DFT results

* Al2Li2SiS6 [Cc]: r²SCAN volume 20.9 Å³/atom
* BaI2 [P4/nmm]: the Bethe-Salpeter equation (on r²SCAN's bands) binding energy of the lowest singlet exciton by the Bethe-Salpeter equation 0.395 eV, height of the lowest singlet exciton above the lowest triplet 31.8 meV